non-crystalline Ga₂O₃, O atom (bonded to 3 Ga; 2.89 Å from the defect) at interstitial H (charge -1; as H on metal; nearest metals Ga at 1.5 Å, Ga at 2.6 Å, Ga at 2.6 Å, Ga at 2.7 Å and Ga at 3.4 Å)
functional: LAK on r2SCAN geometries
remark: such values missed their lab check; a learned potential made the glass; usually not the lowest form at this charge
¹⁷O C_Q: 5.35 MHz

an O vacancy with added N near the interface of SiO2 on Si(001) (model 3), 1.8 Å into the amorphous SiO2 from interface 1
functional: HISS
remark: one site in one model; includes a wider rearrangement of the stack; its depth differs with its charge; not checked against measurements
binding energy referenced to a single N atom in vacuum (p-type limit with E_F at the Si VBM, positive for exothermic binding): 7.23 eV

α-cristobalite SiO₂(101) with 4.9 Q3 silanols (single Si-OH) per nm², reaction O-AlMeCl* + NH3 → O-AlCl(NH2)* + CH4 (co-reactant's ligand exchange; following O-H* + AlMe2Cl → O-AlMeCl* + CH4; the grafted Al is bonded to one O and one OH of the surface), periodic surface cell, 1.63 nm²
functional: transition-state theory on ωB97M-V//r2SCAN+rVV10 with a CCSD(T) cluster correction
remark: r2SCAN+rVV10 missed its lab check on barriers
decadic logarithm of the rate per available site in 1/s, from the gas phase over the barrier, at 1 Torr and 300 °C: -1.2
decadic logarithm of the rate per available site in 1/s, from the gas phase over the barrier, at 1 Torr and 400 °C: -0.8
base-10 logarithm of the rate constant (s⁻¹) at 100 °C, with the adsorbed state as the initial state: -7.0
base-10 logarithm of the rate constant (s⁻¹) at 200 °C, with the adsorbed state as the initial state: -3.0
base-10 logarithm of the rate constant (s⁻¹) at 300 °C, with the adsorbed state as the initial state: -0.5
base-10 logarithm of the rate constant (s⁻¹) at 400 °C, with the adsorbed state as the initial state: 1.3

amorphous In-Ga-Zn oxide (In:Ga:Zn = 3:2:1), O atom (bonded to 3 In and 1 Ga at 1.88 to 2.53 Å), defect-free, quenched sample 4
functional: r2SCAN with semicore states
remark: such values missed their lab check; a learned potential made the glass
¹⁷O C_Q: 2.06 MHz

wurtzite GaN, Sn–Mn defect pair (SnGa–MnGa), total magnetic moment 4 μB for q = +1 and 5 μB for q = 0
functional: HSE06
remark: such barriers missed their lab check, and real ones can be far lower
E_b,n (classical, CC diagram, q = +1 before capture): 0.53 eV
ΔE_b for e⁻ capture (Marcus), initial charge state +1: 0.61 eV
nonradiative hole capture barrier in the Marcus approximation, charge state 0 before capture: 0.10 eV

monoclinic ZrO₂ (P2₁/c, No. 14), Si–F defect pair (SiZr–FO), charge 0, spin 1/2, on the O site with 4 Zr at a mean 2.21 Å, about C1 symmetry, nucleus: F with 3 Zr at 2.21 to 2.33 Å and 1 O at 2.48 Å, part of the defect, 2.76 Å from the atom with the most spin
functional: HSE06
remark: this charge is never the stable one; in a test radical the isotropic part was over 25% off the all-electron value
principal fluorine-19 hyperfine coupling closest to zero: 250 MHz
¹⁹F principal hyperfine coupling constant (intermediate in magnitude): 251 MHz
principal fluorine-19 hyperfine coupling of greatest magnitude: 345 MHz
core-polarization contribution to the isotropic ¹⁹F hyperfine constant: -15.8 MHz

V_O+H defect, one H occupying the O vacancy, in amorphous In₂O₃ (cells of 150 atoms)
functional: HSE06
remark: a learned potential made the glass; not checked against measurements; in r2SCAN it would probably ionise first at most sites
site-to-site variation (standard deviation) of the lowest single-step migration energy, H moving among metals at charge +1: 0.55 eV

monoclinic HfO₂, Os on the Hf site (OsHf), charge +3, spin 1/2, about C1 symmetry, nucleus: O with 1 Os at 1.83 Å and 2 Hf at 2.27 to 2.28 Å, 1.83 Å from the atom with the most spin
functional: DD-PBE0 on HSE06 geometries
isotropic ¹⁷O hyperfine constant A_iso: 0.67 MHz
electron–nuclear dipolar coupling constant T for ¹⁷O (A∥ = A_iso + 2T): -13.0 MHz
¹⁷O NQCC: 6.23 MHz
Voronoi spin population of the atom: 0.025 electrons

Co(tmeda)Cl adsorbed on Co(0001), tmeda: tetramethylethylenediamine
functional: r2SCAN+rVV10//rev-vdW-DF2
remark: the same calculation in rev-vdW-DF2 missed its lab check; a pose with a barely broken bond is lower; some starts fell apart, so it may be short-lived
formation energy (reference states: Co(s), CH₄(g), NH₃(g), HCl(g), H₂(g)): 3.59 eV

transition state in the aqueous oxidation of the Si-Si bond of SiH2(SiH3)-SiH3 (a cluster model of silicon) by H2O2 with HCl, 3 further explicit waters, etchant at 1 mol/L, its parts already together, one-step oxidation; at this point: 2 Si-O bonds form, Si-Si breaks, O-O breaks and 2 H transfers
functional: ωB97M-V/SMD//B3LYP-D4
Si-Si WBO (bond to leaving group): 0.82
q_IAO(central Si): 0.17 e
partial charge on the leaving silicon from intrinsic atomic orbital analysis: 0.57 e
Wiberg bond index of the forming Si–O bond: 0.12

bare (110)-oriented RuO₂ surface, ordered monolayer of the carboxylic acid C5H10O2 (R-COOH → RCOO* + H*, R = butyl, H* on a surface anion), molecular coverage 2.55 nm⁻², 1 per periodic cell
functional: BEEF-vdW on rev-vdW-DF2 geometries
remark: this kind of calculation missed its lab check; r2SCAN+rVV10's magnetism here may be an artefact; such changes were mostly too negative; without spin, though the layer may be magnetic
work function shift ΔΦ on coating: -0.87 eV

Si diffusion along the Σ19 (116)[1-10] symmetric tilt grain boundary in bcc Mo
functional: PBEsol
remark: the same calculation in r2SCAN missed its lab check
segregation energy relative to the most stable site in bulk Mo (negative = favourable): -1.51 eV

aqueous conversion of [Hg(NH2OH)2(H2O)3]²⁺ (distorted square pyramidal, singlet, ligand bound by 2 amine N, protonated at O on N ×2) to [Hg(NH2OH)2(H2O)2]²⁺ (seesaw, singlet, ligand bound by 2 amine N, protonated at O on N ×2), balanced by liquid water; ligand, in any protonation state: hydroxylamine
functional: PBE0-D3(BJ)/SMD//B3LYP-D4 with no outer waters
remark: not checked against measurements
standard Gibbs free energy change at 25 °C: 3.6 kJ mol⁻¹

cubic CdTe, Te self-interstitial (Teᵢ), net charge 0 e
functional: r2SCAN
remark: such values missed their lab check, which had only other elements
initial-state Te 3d core-level binding-energy shift relative to the perfect crystal, averaged over 2 atoms 1.4 Å from the defect center: -0.21 eV
initial-state Cd 3d core-level binding-energy shift relative to the perfect crystal, averaged over 2 atoms 3.0 Å from the defect center: -0.07 eV
initial-state Cd 3d core-level binding-energy shift relative to the perfect crystal, averaged over 2 atoms 3.5 Å from the defect center: -0.04 eV
initial-state Te 3d core-level binding-energy shift relative to the perfect crystal, averaged over 2 atoms 4.4 Å from the defect center: 0.02 eV
initial-state Te 3d core-level binding-energy shift relative to the perfect crystal, averaged over 2 atoms 4.7 Å from the defect center: -0.14 eV
initial-state Te 3d core-level binding-energy shift relative to the perfect crystal, averaged over 2 atoms 4.8 Å from the defect center: -0.07 eV

Rh(100) with adsorbed Rh(C₂H₄)
functional: r2SCAN+rVV10//rev-vdW-DF2
remark: the same calculation in rev-vdW-DF2 missed its lab check
formation energy with Rh(s), CH₄(g) and H₂(g) as reference states: 1.73 eV

IrF5 adsorbed on Ir(100)
functional: rev-vdW-DF2
adsorption-induced change in zero-point energy: 0.01 eV
q_ads (Bader): -1.19 e
adsorption-induced work function change at a coverage of one adsorbate per 1.19 nm²: 0.81 eV
wavenumber of the stiffest harmonic adsorbate mode: 596 cm⁻¹

silicon vacancy close to the interface between a SiO₂ overlayer and 4H-SiC(1-100), in 4H-SiC at 1.1 Å from interface 2, a (3C, 1O)-coordinated site
functional: HISS
remark: one site in one model; one charge is only metastable; includes a wider rearrangement of the stack; its rebonding leaves an atom further out short of a bond; not converged with the cell's size; the same calculation in HSE06 missed its lab check
ε(-3/-4) − E_VBM, 4H-SiC: 4.32 eV

BN (F-43m), S on N's site next to a vacancy of B, charge +1, spin 1/2, about Cs symmetry, nucleus: B with 4 N at 1.54 to 1.56 Å, 1.54 Å from the atom with the most spin, mean of 2 alike
functional: PBEsol on HSE06 geometries
remark: may be spin-contaminated
isotropic ¹¹B hyperfine coupling constant: -10.7 MHz
¹¹B anisotropic hyperfine constant b (A∥ = a + 2b): 1.98 MHz
nuclear quadrupole coupling constant of ¹¹B: -0.22 MHz
Voronoi spin population of the atom: 0.001 electrons

amorphous multicomponent oxide with In, Ga and Zn cations in a mole ratio of 4:1:1, O atom (bonded to 3 In; 3.38 Å from the defect) at an O vacancy (charge 0; the missing O was bonded to 3 In; nearest metals In at 1.5 Å, In at 2.3 Å, In at 2.8 Å, In at 3.8 Å and In at 3.9 Å)
functional: LAK on r2SCAN geometries
remark: such values missed their lab check; a learned potential made the glass; includes a lasting rearrangement of the glass
¹⁷O C_Q: 2.03 MHz

Ta replacing Co at the coincidence interface between the Si-terminated (111) face of CoSi₂ and a graphene bilayer, substituting for Co 1.8 Å from the interface plane, one solute atom per 1.10 nm², matched at 3:7 surface cells, rotated by 10.9°, graphene strained by 0.1% and 0.1%
functional: r2SCAN+rVV10
remark: not checked against measurements; an idealized interface, with no sites tried inside the graphene; a lower, rearranged form isn't counted
segregation energy from its most stable form, off the lattice sites beside an empty Co site, in bulk CoSi2 (negative if bound): -0.72 eV

tetragonal Ti₂CN (I4₁/amd, No. 141), diffusion of interstitial Li, alloy with an ordered atomic arrangement
functional: r2SCAN
QTAIM (Bader) net atomic charge of Li at the saddle point: 0.79 e
Li magnetic moment at the saddle point: 0 μB
defect relaxation volume in the saddle-point configuration: 11.1 Å^3
shortest Li-N interatomic distance at the saddle point: 1.64 Å
shortest Li-C interatomic distance at the saddle point: 1.79 Å
shortest Li-Ti interatomic distance at the saddle point: 1.88 Å

the gas-phase dissociation Co(acac)(C4H6) → Co(acac) + 1,3-C4H6, acac: acetylacetonato, ligand: butadiene
functional: B2GP-PLYP-D3(BJ)//ωB97X-D3(BJ)
remark: not checked against measurements; spin-contaminated; an electronic state is unsure
bond dissociation energy D_0: 2.05 eV

aluminum interstitial in amorphous Ta₂O₅, total charge +3, sample mean over the set of cells
functional: DD-PBE0 on r2SCAN geometries
remark: not checked against measurements; a learned potential made the glass
migration barrier over 10 Å from the lowest-energy site: 2.47 eV

perovskite (BaTiO₃)_8 containing 4 Ba-site Ca and 4 Ti-site Zr, one quasi-random realization, no residual stress
functional: PBEsol
remark: not checked against measurements; the perovskite cell's tilts and polarity may come from its cation order
total energy minus the combined energy of 0.5 BaTiO₃ and 0.5 CaZrO₃, each in the perovskite structure: 176.2 meV per formula unit

wurtzite AlN, Mn on the Al site (MnAl), charge +1, spin 3/2, about Cs symmetry, nucleus: Al with 4 N at 1.87 to 1.94 Å, 3.13 Å from the atom with the most spin
functional: HSE06
remark: the isotropic part lacks core polarization
a_iso(²⁷Al): 4.73 MHz
²⁷Al anisotropic hyperfine constant b (A∥ = a + 2b): 0.82 MHz

reactant complex (RC) of the protolysis Ta(CH₃)₃Cl₂(g) + HBr(g) → Ta(CH₃)₃BrCl(g) + HCl(g), in the singlet electronic state
functional: r2SCAN-D4//ωB97X-D3(BJ)
remark: not checked against measurements
H(298 K) − ΣH(free reactants, 298 K): -9.7 kJ mol⁻¹

c-Si, Na–Au defect pair (Naᵢ–Au_Si), charge -2, atom: Na with 9 Si at 2.52 to 2.76 Å and 1 Au at 2.55 Å, part of the defect
functional: r2SCAN ΔSCF
remark: such values missed their lab check, which had only other elements; one k-point can split like atoms by about 0.3 eV
ΔE_B(Na 1s) relative to Na_i (q = +1): -1.66 eV
initial-state contribution to the Na 1s core-level shift relative to interstitial Na in charge state +1: -1.58 eV
Na 1s XPS shift due to final-state effects (referenced to interstitial sodium in the +1 charge state): -0.08 eV

MoOBr on the Si-terminated (110) surface of Mo₅Si₃
functional: r2SCAN+rVV10//rev-vdW-DF2
remark: the same calculation in rev-vdW-DF2 missed its lab check
E_ads (negative if bound): -5.06 eV
ΔE_form (ref. Mo(s), HBr(g), H₂O(g), H₂(g)): -1.87 eV

shorted metal-ferroelectric-metal structure of Pca2_1 ZrO₂(001) with Mo(110) as top and bottom electrodes, 8 cation planes thick, bcc Mo strained to fit the film, abrupt single-domain model, polarization counted from cubic fluorite, with 1/2 H added for each outermost cation at its top interface, polarized away from the top interface
functional: HSE06 band edges on the r2SCAN+rVV10 line-up
remark: this method missed its lab check
n-type Schottky barrier with polarisation pointing away from the interface: 1.97 eV
Schottky barrier for electrons Φ_Bn (P toward the contact): 1.81 eV
hole Schottky barrier height with polarization pointing away from the interface: 3.58 eV
Schottky barrier for holes Φ_Bp (P toward the contact): 3.74 eV

bare Cu(100), C atom (bonded to 3 H and C) of intact adsorbed acetic acid, coverage 0.99 per nm²
functional: r2SCAN ΔSCF on r2SCAN+rVV10 geometries
remark: not checked against measurements; the hole is probably overscreened in this small cell; a charge-transfer final state, so the main line may lie higher
C 1s CLS (reference: C bonded to 3 H and C in AcOH gas, adsorbate-free surface WF added): -0.63 eV
screening contribution to the C 1s binding energy shift with respect to C bound to 3 H and C in gaseous AcOH (adsorbate-free surface work function added): -1.64 eV

ordered Hf₀.₅Zr₀.₅O₂ (Pc, No. 7), Rh on the Hf site (RhHf), M_tot = 1 μ_B at q = -4, M_tot = 0 μ_B at q = -5, metastable state at q = -5
functional: DD-r2SCAN
remark: it has rearranged away from the named sites; one charge is never the lowest (negative U); such barriers missed their lab check, and real ones can be far lower
E_b,n (classical, CC diagram, q = -4 before capture): 0.05 eV
ΔE_b for e⁻ capture (Marcus), initial charge state -4: 0.04 eV

glassy Nb₂O₅, one triplet O2 molecule, site of lowest insertion energy in one supercell, nearest atom of the unperturbed glass 2.87 Å from its center, tightest contact O–O 2.92 Å
functional: r2SCAN+rVV10
remark: not checked against measurements; a learned potential made the glass; the search can miss sites where the gas takes an electron or reacts
dissolution energy (referenced to the free gas, negative if favorable): -0.31 eV
change in zero-point energy on dissolution: 0.03 eV